| Compound | Symmetry | System | Theory | ⟨vF⟩ [10⁵ m/s] | Maximum site-projected spin moment [Bohr magnetons] |
|---|---|---|---|---|---|
| HoB2 | P6/mmm | +1% biaxial strain in the (0001) plane | WC | 0.499 | 3.782 |